Ca1 O6 Sn1 Ti2 (P4/mmm) | revTPSS | calculated smallest direct gap 1.746 eV